Computed values

formula	space group	case	method	remark	result
YAlO3	Pnma	+1% biaxial strain in the (001) plane	SCAN	-	calculated minimum direct band gap 6.431 eV
Br3 Cd1 Li1	C2/m	-	rev-vdW-DF2	-	calculated minimum direct band gap 2.591 eV
CsRbBr2I4	R-3m	-	r²SCAN+rVV10	-	calculated minimum direct band gap 1.901 eV
C₆H₁₂N₄O₈Ge	P1̄	-	HSE06+D3(BJ)	doubtful: the cell isn't fully relaxed	calculated minimum direct band gap 4.941 eV; m_h* (harmonic average over directions) 7.019 m_e; polycrystalline shear modulus in the Voigt-Reuss-Hill approximation 3.73 GPa; Young's modulus E in the Hill approximation 9.77 GPa; Poisson's ratio ν_H in the Hill approximation 0.309
Cu2 Nb1 O6 V1	R3	-1.5% uniaxial strain along [0001]	r²SCAN0	-	calculated minimum direct band gap 2.397 eV
Ca1 Cd1 O1 S1	P6₃mc	+0.5% uniaxial strain along [0001]	HSE06	-	calculated minimum direct band gap 2.806 eV
KIrS2	P-3m1	-	WC	-	calculated minimum direct band gap 1.315 eV
Ge1 Mg1 S3	Pnma	-	AM05	-	calculated minimum direct band gap 0.427 eV
As4 Co3 Ir1 Ti4	P4̄3m	-	RS-DDH	-	calculated minimum direct band gap 1.175 eV; median of the energy distribution of optical transitions 3.526 eV
C₁₈H₁₆O₄S₂	P2₁/c	-	HSE06+D3	-	calculated minimum direct band gap 3.546 eV
F6 K1 Sb1	R3̄	on the lattice of KUF6	HSE06	-	calculated minimum direct band gap 7.528 eV; elastic constant C11 11.75 GPa; elastic constant C12 12.74 GPa; elastic constant C13 4.81 GPa; elastic constant C33 3.91 GPa; elastic constant C44 5.18 GPa
Mg3 Pb3 S1 Se5	P3m1	-	r2SCAN	-	calculated minimum direct band gap 1.341 eV
N2 Pb1 Zr1	R3̄m	on the lattice of CaZrN2	AM05	doubtful: the gap is so narrow that the bands may be crossed or inverted	calculated minimum direct band gap 1.016 eV
Bi1 Cu2 La1 O2 Se2	Cmm2	on the lattice of LaCu2BiO2Te2	HSE06	-	calculated minimum direct band gap 1.189 eV; median of the energy distribution of optical transitions 4.858 eV
C2N2	Pbca	-	GLLB-SC	-	calculated minimum direct band gap 7.412 eV
Ba1 Pb2 S4 Sr1	P2/m	-	LDA	-	calculated minimum direct band gap 1.455 eV